[DD-PBE0] Cl_O in amorphous In-Zn oxide (In:Zn = 1:5), on the site of a host O formerly bound to Zn (1.96 Å), Zn (1.99 Å), Zn (2.01 Å) and Zn (2.09 Å) (remark: a learned potential made the glass; not checked against measurements; one site in one model): V_O filling energy per ½Cl₂ (charge 0 vacant, +1 occupied, εF at the CBM, negative if energy is released) = -2.02 eV, V_O filling energy per ½Cl₂ (charge +2 vacant, +1 occupied, εF at the CBM, negative if energy is released) = -2.05 eV
[hybrid DFT (HSE06)] F on O's site in amorphous Ga-Zn oxide (Ga:Zn = 5:1), mean over 6 sites with 3 Ga around the replaced O (remark: a learned potential made the glass; not checked against measurements; the sites that gave a value needn't be typical): V_O filling energy per ½F₂ (charge 0 vacant, +1 occupied, εF at the CBM, negative if energy is released) = -3.66 eV, V_O filling energy per ½F₂ (charge +2 vacant, +1 occupied, εF at the CBM, negative if energy is released) = -5.15 eV